First-principles data

## ordered AlSb0.75As0.25 [P-43m]
DFT-PBEsol results
effective mass of electrons: 0.17 m₀

## Bi2FeAlO6 [R3], shear strain of +6.75% between the [1-100] and [0001] directions
DFT-PBEsol results
remark: doubtful
effective mass of electrons: 4.79 m₀

## GeSi2 [I-4m2], uniaxial [001] strain of -1%
DFT-PBEsol results
effective mass of electrons: 0.26 m₀

## Cs2Pb2Cl3IBr2 [Pmm2], +2% biaxial strain in the (001) plane, other dimensions held
DFT-PBE results
effective mass of electrons: 0.23 m₀

## Ba2TiSnO6 [P4/mmm], -1% isotropic strain within the (001) plane
DFT (LDA) results
effective mass of electrons: 0.28 m₀

## sodium lanthanum disulfide [R-3m]
revPBE results
effective mass of electrons: 0.71 m₀

## In3TeSeS [Cm], +1% isotropic strain within the (100) plane
PBE+D3(BJ) results
effective mass of electrons: 0.11 m₀

## YScBN3 [C2/m]
MS2 results
remark: doubtful
effective mass of electrons: 0.34 m₀